[r2SCAN meta-GGA] GaLi3Cs2O4 (space group Ibam, orthorhombic): energy above hull = 0.0 meV/atom, cohesive energy = 3.95 eV/atom, density = 4.70 g/cm³